DFT results

Ca2TaPt3Si4 [P-4m2]
functional: r²SCAN
bare conduction-electron plasma energy E_p: 3.55 eV
smallest principal value of unscreened ħω_p: 1.34 eV
lowest-energy plasmon: 17.60 eV
plasmonic quality factor −ε_1/ε_2 at 633 nm: 0.04
percentage of solar radiation absorbed by an opaque slab: 43 %
light transmittance τ_v of a 10 nm layer: 24 %

ScTaNi4Al2 [P4/mmm]
functional: r²SCAN
bare conduction-electron plasma energy E_p: 4.17 eV
lowest-energy plasmon: 16.05 eV
percentage of solar radiation absorbed by an opaque slab: 48 %
light transmittance τ_v of a 10 nm layer: 29 %
width of the photon-energy range with hyperbolic dispersion: 0.00 eV
average interband ε₂ between 800 and 2500 nm: 28